orthorhombic CaMgAsCl (No. 25)
functional: LDA
remark: without LO-TO splitting
top optical phonon: 340 cm-1

rhombohedral ordered NaCl0.8Br0.2 (No. 166), (0001) in-plane biaxial strain of -1.2%
functional: PBEsol
mean electron mass: 0.37 m_e